Calculated properties

Pt₃NiAl₅(112̄0) surface [P3m1, trigonal], 8.3 Å thick
functional: DFT-r2SCAN
vacuum work function: 4.63 eV

Hf₅Ru₄In(110) surface [P4/mmm, tetragonal], 4.5 Å thick
functional: DFT-HSE06
vacuum work function: 4.21 eV

WC-type hafnium monosulfide(112̄0) surface, 6.7 Å thick
functional: WC
remark: doubtful
vacuum work function: 3.70 eV

TaPd2Cu [P4/mmm], (110) surface, 10.0 Å film
functional: rMS-RPBEl
vacuum work function: 4.31 eV

LaAgCu, (110) film, about 8 Å thick (on the ordered crystal's own axes)
functional: BEEF-vdW
vacuum work function: 2.69 eV

arsenopyrite-type FeAsSe(010) surface, 14.5 Å thick
functional: DFT-PBEsol
vacuum work function: 4.67 eV

Y₂PtSi, (001)-oriented film, thickness t ≈ 7 Å (ordered-cell indices), La substitution at the outermost Y sites
functional: DFT-r2SCAN
vacuum work function: 1.96 eV

Ta2NbCN2 [P3m1], (11-20) surface, 5.9 Å film
functional: DFT-HSE06
vacuum work function: 4.36 eV

Ta₂WTiC₄, (100)-oriented film, ~9 Å thick
functional: DFT-r2SCAN
vacuum work function: 3.64 eV

FePt₄Pd₄(100) surface [I4/mmm, tetragonal], 8.2 Å thick
functional: DFT-HSE06
vacuum work function: 4.85 eV

KOsOCl₄ [C2/m, monoclinic], nanosheet, layer count 1
functional: DFT-r2SCAN
vacuum work function: 6.95 eV

Sc2HfNiCu2Al3 [Amm2], (010) surface, 6.0 Å film
functional: HISS
remark: doubtful: the k-mesh, or the interpolation on it, may be too coarse
vacuum work function: 3.60 eV

Fe2Si [P-62m], (10-10) surface, 11.1 Å film
functional: DFT-HSE06
vacuum work function: 4.68 eV

ZrIrAs(112̄0) surface [P6̄m2, hexagonal], 10.8 Å thick
functional: DFT-r2SCAN
vacuum work function: 4.08 eV

Zr₂Sn(100) surface [P4/nmm, tetragonal], 10.2 Å thick
functional: WC
vacuum work function: 3.28 eV

LaPdGa₂Si(010) surface [Imm2, orthorhombic], 12.6 Å thick
functional: DFT-PBEsol
vacuum work function: 3.86 eV

yttrium disilicide, (101̄1)-oriented film, thickness ~8 Å, Ge replacing the outermost Si atoms
functional: DFT-HSE06
vacuum work function: 3.99 eV

PdAl4Si [I41/amd], (110) surface, 6.3 Å film
functional: DFT-HSE06
vacuum work function: 4.52 eV

Th2Ge, (101) film, about 12 Å thick, with Zn for the outermost Ge
functional: SG4
vacuum work function: 3.08 eV

Mo2Rh2Pt5 [C2/m], (001) surface, 15.6 Å film
functional: DFT (LDA)
vacuum work function: 5.11 eV

YNbSn [P4/nmm], (100) surface, 6.2 Å film
functional: r2SCAN+rVV10
vacuum work function: 3.80 eV

Pd₃Ag₂Sn(001) surface [P2/m, monoclinic], 20.8 Å thick
functional: r2SCAN+SOC
vacuum work function: 4.70 eV

MgPd₂As, (001)-oriented film, ~8 Å thick, indexed on the ordered crystal's axes
functional: DFT (LDA)
vacuum work function: 4.78 eV

MgCoGe(100) surface [P4/nmm, tetragonal], 17.3 Å thick
functional: DFT-PBEsol
vacuum work function: 4.33 eV